Computed values

Within MACE-MPA-0+D3(BJ) (machine-learned potential), a sheet of Sb2SSeTe (#160) (1 ML) is found to have a cleaving energy of 0.48 J/m^2.